First-principles data

[r2SCAN+rVV10] CsCu2In9 (space group P6/mmm): elongation of the equilibrium shape = 1.08, flatness of the equilibrium shape = 1, share of the equilibrium shape on its main form of face = 41 %, mean surface energy of the equilibrium shape = 0.52 J/m², formation energy of a 5 nm particle = 0.010 eV per atom, sphericity of the equilibrium shape = 0.95
[HSE] rhombohedral Na₂Sn(SO₄)₂ (space group R-3m, no. 166): calculated least direct gap = 5.44 eV, calculated band gap with spin-orbit coupling = 5.12 eV
[r²SCAN] triclinic RuBe₇Ge₈As₁₆ (space group P1, no. 1): density = 5.02 g/cm³, energy above competing phases = 74 meV/atom, cohesive energy = 3.61 eV/atom
[r²SCAN] orthorhombic Fe₅Co (space group Cmmm, no. 65): density = 8.13 g/cm³, energy above competing phases = 5 meV/atom, cohesive energy = 4.76 eV/atom, states at Fermi level = 0.54 per eV per atom
[r²SCAN] tetragonal TbTi₂Ga₄ (101) (space group I4/mmm, no. 139): surface energy = 1.4 J/m²
[HSE] orthorhombic CdInSbTe (space group Pmm2, no. 25): calculated least direct gap = 0.55 eV, calculated band gap with spin-orbit coupling = 0.40 eV
[r²SCAN] monoclinic NaTaN₂ (space group P2/c, no. 13), no spin: volume = 12 Å³ per atom
[r2SCAN+rVV10] tetragonal ordered Cd₀.₅Zn₀.₅Te (space group I-42d, no. 122), neutral Va(Cd): change of the net moment by a vacancy = 0.00 μB
[r²SCAN] rhombohedral Ta₂Nb₃Mo₂ (0001) (space group R-3m, no. 166): surface energy = 2.8 J/m²
[r²SCAN] orthorhombic La₃Ni₂Si₃ (space group Cmcm, no. 63): shear modulus = 39 GPa, Young's modulus = 100 GPa
[r²SCAN] YPd4Au7 (space group P-1): volume = 17 Å³ per atom
[r²SCAN] NaIrO3 (space group Cmcm), (010) surface: work function = 2.3 eV
[r²SCAN] orthorhombic VFeAs₂ (102) (space group Pmc2₁, no. 26): surface energy = 1.2 J/m²
[optB86b-vdW] SiTe (space group Cmcm): density = 4.49 g/cm³, energy above competing phases = 56 meV/atom, states at Fermi level = 0.19 per eV per atom
[r²SCAN] La10MgGa9O30 (space group P-1): calculated band gap = 0.0 eV
[r²SCAN] KBaGdMo3O12 (space group C2): energy of the cheapest swap of two unlike atoms = 0.04 eV
[r²SCAN] orthorhombic Fe₅Pd (space group Cmmm, no. 65): net magnetic moment = 2.4 μB per atom
[G0W0@r2SCAN] Ca4N2S (space group Cmcm): calculated least direct gap by G0W0 with spin-orbit coupling = 2.22 eV, calculated excess of the least direct gap over the band gap by G0W0 with spin-orbit coupling = 0.12 eV
[r2SCAN+rVV10] monoclinic AuInI₄ (space group C2/c, no. 15): formation energy = -0.4 eV per atom
[r²SCAN] monoclinic Pd₅S₂ (20-1) (space group C2/c, no. 15): surface energy = 0.7 J/m²
[r²SCAN] orthorhombic HfTiZnN (space group Cmcm, no. 63): formation energy = -1.2 eV per atom
[r²SCAN] rhombohedral Sn₄GeTe₄Se (11-20) (space group R3m, no. 160): surface energy = 0.3 J/m²
[r2SCAN+rVV10] rhombohedral ordered GeTe₀.₇₅Se₀.₂₅ (space group R3m, no. 160): density = 5.92 g/cm³, energy above competing phases = 47 meV/atom, cohesive energy = 3.37 eV/atom
[r²SCAN] wurtz-stannite Cu₂MgSiS₄ (010): surface energy = 0.3 J/m²